First-principles data

crystal  space group  system  theory  remark  result
cubic Cs2InCrBr6 (cesium indium chromium bromide)  Fm-3m, #225  -  MVS  not the ground state  hole mass (harmonic mean over directions) 0.126 m_e; largest spin moment on one atom 3.204 μB
GaAl4P2As3  R3m  +5.4% shear strain between [11-20] and [0001]  GGA-PBEsol  -  hole mass (harmonic mean over directions) 0.237 m_e; energy relative to the unstrained cell 7.453 meV/atom; shear stress 2.022 GPa
triclinic Cs2NaLi2Br5 (cesium sodium lithium bromide)  P1, #1  P1 order  TASK  -  hole mass (harmonic mean over directions) 1.948 m_e
triclinic C12H16Cl4N2O6Pt  P-1, #2  at 4 GPa  HISS  doubtful  hole mass (harmonic mean over directions) 2.226 m_e
rhombohedral Y3InAlN5 (yttrium indium aluminum nitride)  R3m, #160  on the lattice of Sc3InAlN5  GGA-PBEsol  -  hole mass (harmonic mean over directions) 0.639 m_e
monoclinic B2SbAs  Cm, #8  +3% uniaxial strain along [100]  WC  -  hole mass (harmonic mean over directions) 0.274 m_e; energy relative to the unstrained cell 10.13 meV/atom; uniaxial stress, positive in tension 6.650 GPa
cubic NaSrHgBi intermetallic  F-43m, #216  -  GLLB-SC  -  hole mass (harmonic mean over directions) 0.279 m_e
hexagonal RbIn2TlSe4 (rubidium indium thallium selenide)  P-6m2, #187  -  DFT-LDA  -  hole mass (harmonic mean over directions) 0.724 m_e